Calculated properties

Mo4Fe2N (space group Fd-3m) by r²SCAN -> mean Bader basin volume (Mo) 14.5 Å³, mean Bader basin volume (Fe) 11.6 Å³, mean Bader basin volume (N) 9.1 Å³
NiRa<sub>2</sub>Te<sub>3</sub>O<sub>12</sub> (space group R-3m) by r²SCAN+U -> mean Bader basin volume (Ra) 30.9 Å³, mean Bader basin volume (Ni) 8.7 Å³, mean Bader basin volume (Te) 8.5 Å³, mean Bader basin volume (O) 13.8 Å³
Ca2YTaO6 (space group P21/c) by r²SCAN -> mean Bader basin volume (Ca) 11.9 Å³, mean Bader basin volume (Y) 12.1 Å³, mean Bader basin volume (Ta) 8.9 Å³, mean Bader basin volume (O) 14.3 Å³
Sn<sub>7</sub>Y<sub>3</sub> (space group Cmmm) by r²SCAN -> mean Bader basin volume (Y) 17.2 Å³, mean Bader basin volume (Sn) 30.0 Å³
Y2CoCu (space group Amm2) by r²SCAN -> mean Bader basin volume (Y) 17.6 Å³, mean Bader basin volume (Co) 25.2 Å³, mean Bader basin volume (Cu) 23.6 Å³
GaMnCu<sub>2</sub>Te<sub>4</sub> (space group I-42m) by r²SCAN+rVV10 -> mean Bader basin volume (Cu) 16.6 Å³, mean Bader basin volume (Mn) 16.6 Å³, mean Bader basin volume (Ga) 18.1 Å³, mean Bader basin volume (Te) 37.2 Å³
NiGeP (space group P2<sub>1</sub>/c) by r²SCAN -> mean Bader basin volume (Ni) 11.3 Å³, mean Bader basin volume (Ge) 15.3 Å³, mean Bader basin volume (P) 16.6 Å³
half-Heusler CoNbSb by r²SCAN -> mean Bader basin volume (Nb) 15.5 Å³, mean Bader basin volume (Co) 13.9 Å³, mean Bader basin volume (Sb) 23.2 Å³
Tl3Tb2HoS6 (space group C2/m) by r²SCAN+rVV10 -> mean Bader basin volume (Tl) 29.3 Å³, mean Bader basin volume (Tb) 16.1 Å³, mean Bader basin volume (Ho) 15.2 Å³, mean Bader basin volume (S) 28.9 Å³
Y3Pd3Cu2 (space group Cmcm) by r²SCAN -> mean Bader basin volume (Y) 15.9 Å³, mean Bader basin volume (Pd) 24.8 Å³, mean Bader basin volume (Cu) 17.3 Å³
Rh<sub>6</sub>HfSc<sub>5</sub> (space group Cmmm) by r²SCAN -> mean Bader basin volume (Sc) 10.1 Å³, mean Bader basin volume (Hf) 13.1 Å³, mean Bader basin volume (Rh) 22.8 Å³
β-SnSe by r²SCAN+rVV10 -> mean Bader basin volume (Sn) 23.4 Å³, mean Bader basin volume (Se) 29.5 Å³
Na2TlAsCl6 (space group R3) by r²SCAN+rVV10 -> mean Bader basin volume (Na) 9.2 Å³, mean Bader basin volume (Tl) 31.8 Å³, mean Bader basin volume (As) 14.4 Å³, mean Bader basin volume (Cl) 32.9 Å³
TaYN<sub>2</sub> (space group R-3m) by r²SCAN -> mean Bader basin volume (Y) 12.5 Å³, mean Bader basin volume (Ta) 11.5 Å³, mean Bader basin volume (N) 12.3 Å³
Pd<sub>2</sub>Mg<sub>2</sub>Sr (space group I4/mmm) by r²SCAN -> mean Bader basin volume (Sr) 20.6 Å³, mean Bader basin volume (Mg) 8.7 Å³, mean Bader basin volume (Pd) 37.1 Å³
Bi<sub>5</sub>SnIn<sub>7</sub> (space group Cm) by r²SCAN+rVV10 -> mean Bader basin volume (In) 26.7 Å³, mean Bader basin volume (Sn) 30.4 Å³, mean Bader basin volume (Bi) 33.6 Å³